Calculated properties

Mn-doped 2H-WSe<sub>2</sub> monolayer (free-standing) with Mn replacing W and a neighbouring adsorbed H atom by rev-vdW-DF2 (remark: the same atoms are lower as another defect; not checked against measurements) -> formation energy when neutral (from α-Mn, H2 gas and bcc W) 2.24 eV
an adatom of O on free-standing monolayer MoS2 (2H) under 2% biaxial tension by r2SCAN+rVV10 (remark: not checked against measurements) -> formation energy when neutral (from O2 gas) -0.61 eV
an adatom of O on free-standing monolayer 2H-WS2 by r2SCAN+rVV10 (remark: not checked against measurements) -> formation energy when neutral (from O2 gas) -0.42 eV
N on Se's site in free-standing monolayer 2H-MoSe2 by r2SCAN+rVV10 (remark: a lower bound, as the guest's own compounds aren't counted; not checked against measurements) -> formation energy when neutral (Mo-rich, with N from N2 gas) 0.44 eV, formation energy when neutral (Se-rich, with N from N2 gas) 1.46 eV
an adatom of Ni on free-standing monolayer h-BN by HSE06 (remark: a hybrid suits the metal reservoir poorly; not checked against measurements) -> formation energy when neutral (from fcc Ni) 3.22 eV
substitutional C at the Cl site in a freestanding β-ZrNCl monolayer by HSE06 (remark: not checked against measurements) -> formation energy when neutral (from graphite and Cl2 gas) 6.68 eV
substitutional Fe on the Mo site in freestanding 2H-MoTe<sub>2</sub> monolayer by r2SCAN+rVV10 (remark: a lower bound, as the guest's own compounds aren't counted; not checked against measurements) -> formation energy when neutral (Mo-rich, with Fe from bcc Fe) 1.92 eV, formation energy when neutral (Te-rich, with Fe from bcc Fe) 1.26 eV